{"compound": "tetragonal ordered ScAs0.8P0.2", "space_group": "I4/m", "method": "HSE06", "calculated band-gap energy [eV]": 0.00}
{"compound": "tetragonal ScMgIr2", "space_group": "P4/mmm", "system": "193Ir Mössbauer spectrum", "method": "r2SCAN", "isomer shift at Ir nuclei with respect to a metallic Ir absorber [mm/s]": 0.44}
{"compound": "orthorhombic LaAu6In", "space_group": "Pmm2", "method": "r2SCAN", "plasma energy ħω_p [eV]": 5.04, "rms band velocity at the Fermi level [×10⁵ m/s]": 7.51, "product of resistivity and mean free path [×10⁻¹⁶ Ω m²]": 15.8, "plasma frequency along the direction where it is lowest [eV]": 4.31, "highest plasma frequency ω_p in any direction [eV]": 5.87, "resistivity × MFP along the best axis [×10⁻¹⁶ Ω m²]": 13.1}
{"compound": "monoclinic Sr3Pa2ZrN6", "space_group": "C2/m", "method": "r2SCAN", "hyperbolic bandwidth [eV]": 0.00, "avg. Im ε_inter for λ from 800 to 2500 nm": 6.1}
{"compound": "monoclinic In2PaI4Cl2", "space_group": "C2/m", "method": "r²SCAN+rVV10", "saturation magnetic polarisation J_s [T]": 0.034}
{"compound": "PtTeSe4", "space_group": "C2/m", "method": "HSE06", "calculated lowest direct bandgap [eV]": 0.68, "calculated energy gap including spin-orbit interaction [eV]": 0.45, "calculated direct band gap with SOC [eV]": 0.67}
{"compound": "tetragonal Ba2PtAgN", "space_group": "P4/mmm", "method": "r²SCAN+rVV10", "DOS at the Fermi level [per eV per atom]": 0.36}
{"compound": "tetragonal Sc3MnPt4", "space_group": "P4/mmm", "method": "r2SCAN", "Fermi-level density of states g(E_F) in the presence of SOC [per eV per atom]": 0.51, "spin-orbit-corrected cohesive energy E_coh [eV per atom]": 5.61}
{"compound": "monoclinic LiAgP2S6", "space_group": "C2/c", "method": "r²SCAN shifted to the HSE06 gap", "photon energy hν at the 1 per micron onset of direct absorption [eV]": 2.93, "calculated blueshift of the absorption onset from the bandgap [eV]": 0.23, "photon energy hν at the 10 per micron onset of direct absorption [eV]": 3.13, "direct absorption coefficient at 589 nm [per μm]": 0.00, "photovoltaic efficiency limit of a 0.5 μm film from direct optical transitions [%]": 5.1}
{"compound": "orthorhombic HfGaAl", "space_group": "Cmmm", "method": "r2SCAN", "avg. Im ε_inter for λ from 800 to 2500 nm": 34}
{"compound": "rhombohedral Y2Cu2Zn15", "space_group": "R-3m", "method": "r2SCAN", "ε″ (interband, 0.5 eV)": 139, "ε″ (interband, 0.75 eV)": 61, "ε″ (interband, 1 eV)": 38, "ε″ (interband, 1.25 eV)": 27, "ε″ (interband, 1.5 eV)": 23, "ε″ (interband, 2 eV)": 16}
{"compound": "tetragonal Gd2Cu2O2SeS", "space_group": "P4mm", "method": "r2SCAN", "formation energy [eV per atom]": -2.18}